Computed values

* niobium monosulfide (space group P3m1), Na<sub>Nb</sub> center, 1 in every 18 substituted: SevenNet-0 (machine-learned potential) substitution energy E<sub>sub</sub> -0.1 eV
* AgGeSeS<sub>2</sub> (space group C2/m), sheet, 1-layer: DFT-LDA density of electronic states g(E) within roughly 0.2 eV on either side of the Fermi level 0.552 states/eV per atom
* Hf<sub>2</sub>MnIr (space group Fm-3m), Co<sub>Ir</sub> center, 1 in every 8 substituted: HSE density of electronic states g(E) within roughly 0.4 eV on either side of the Fermi level 0.203 states/eV per atom, electron spin polarization in an energy window around E<sub>F</sub> 23.54 %, cell spin magnetic moment 1.779 μ_B, largest atomic spin magnetic moment 1.784 μ_B
* AgInBi(110) surface (space group F-43m), 12.0 Å thick layer: PBEsol+D3(BJ) (remark: doubtful: it includes the strain energy of another functional's geometry) γ<sub>surf</sub> 0.9 J m⁻²
* MnCu<sub>2</sub>TeO<sub>6</sub> (space group R3), neutral Mn<sub>Te</sub> center, 40-atom supercell: TASK (remark: doubtful: the moment doesn't fit the electron count, so bands are partly filled on this k-mesh) cell spin magnetic moment 16.77 μ_B, largest atomic spin magnetic moment 3.507 μ_B
* TaNb2WS8 (space group Imm2): MS-B86bl density of electronic states g(E) within roughly 0.4 eV on either side of the Fermi level 0.537 states/eV per atom
* Ti<sub>2</sub>Ni<sub>2</sub>Al (space group P4/mbm): vdW-DF-cx (remark: doubtful: it includes the strain energy of another functional's geometry) heat of formation -0.5 eV per atom
* Sr<sub>4</sub>O<sub>3</sub> (space group P-43m): GGA-PBEsol shear modulus (VRH average) 13.98 GPa, modulus of elasticity (Hill average) 37.91 GPa, stiffness matrix element C11 52.90 GPa, stiffness matrix element C12 39.30 GPa, stiffness matrix element C44 22.55 GPa, VRH Poisson's ratio 0.356
* Ca<sub>5</sub>Al<sub>4</sub> (space group C2/m): r²SCAN a 11.05 Å, lattice parameter b 4.845 Å, unit cell dimension c 10.83 Å
* HfZr2CN2 (space group I4/mmm), (110) surface, 6.9 Å film: HSE (remark: doubtful: it includes the strain energy of another functional's geometry) γ<sub>surf</sub> 1.6 J m⁻²
* Ag8SbAsP (space group C2): HSE (remark: doubtful: it includes the strain energy of another functional's geometry) ΔE<sub>mix</sub> vs. C2/m Ag<sub>8</sub>SbP<sub>2</sub> and C2/m Ag<sub>8</sub>SbAs<sub>2</sub> 2.715 meV/atom
* HfIrGa<sub>5</sub> (space group P4/mmm): SevenNet-l3i5 (machine-learned potential) (remark: doubtful: it relaxed to a cell whose proportions differ from the given one's by over 8%) stiffness matrix element C44 18.76 GPa, VRH Poisson's ratio 0.417